Calculated properties

r2SCAN on HSE06 geometries predicts that C on O's site next to Sc on Hf's site in monoclinic HfO2 [P21/c] (charge +2, spin 1/2, on the O site with 3 Hf at a mean 2.08 Å, about C1 symmetry, nucleus: C with 2 O at 1.37 to 1.42 Å, 2 Hf at 2.29 to 2.44 Å and 1 Sc at 2.65 Å, part of the defect and with the most spin) has an integrated spin magnetization in the atom's Voronoi volume of 0.532 electrons.
PBEsol on HSE06 geometries gives antisite C on the Si sublattice neighboring a Si-site vacancy in zinc-blende carborundum (3C polytype, charge -1, spin 3/2, about Cs symmetry, nucleus: Si with 4 C at 1.83 to 1.91 Å, 5.13 Å from the atom with the most spin) an integrated spin magnetization in the atom's Voronoi volume of 0.011 electrons.
hybrid DFT (HSE06) gives F on O's site next to Y on Zr's site in monoclinic ZrO2 [P21/c] (charge -1, spin 1/2, on the O site with 3 Zr at a mean 2.09 Å, about C1 symmetry, nucleus: Zr with 7 O at 2.06 to 2.25 Å, 3.4 Å from the atom with the most spin) an integrated spin magnetization in the atom's Voronoi volume of 0.033 electrons, a s contribution to the site's PAW-sphere spin magnetisation of 0.003 electrons and an atomic d spin population ρd (PAW sphere) of 0.026 electrons.